Calculations on Cd2MgS4Zn in P3m1 with MACE-MPA-0 (machine-learned potential) yield a bulk elastic modulus of 55 GPa.
Calculations on HfO4Zr in Pmmn with r²SCAN yield a formation energy per atom of -3.83 eV per atom.
With HSE06@PBE, we obtain for a nanosheet of GaSSeTl in P3m1 (2 layers) a computed min. direct gap of 0.741 eV.
With LDA, we obtain for BiSb3Se3Te3 in Cm a computed E_g of 0.15 eV.
Calculations on the CoPtSi2(001) surface in P21 (4.7 Å film) with PBEsol yield a γ_surf of 1.03 J m⁻².
With PBE+D3(BJ), we obtain for a nanosheet of PtS4Sn in P2/m (1 layer) an electron affinity of 4.88 eV.
With PBEsol, we obtain for a neutral sulfur-on-tungsten antisite defect in a sheet of MoReS8W2 (36-atom cell, from the pure elements) an energy of formation of 3.92 eV.
With PET-MAD-S 1.6 (machine-learned potential), we obtain for HfNbO4 in Pc a G_VRH of 94.87 GPa, an aggregate Young's modulus Y (VRH) of 249.3 GPa, a maximum zone-centre vibrational frequency of the computational cell of 687.9 1/cm, a Poisson's ratio (Voigt–Reuss–Hill average) of 0.314, a polycrystalline longitudinal sound velocity of 6.496 km/s and a transverse elastic wave velocity in the polycrystal of 3.385 km/s.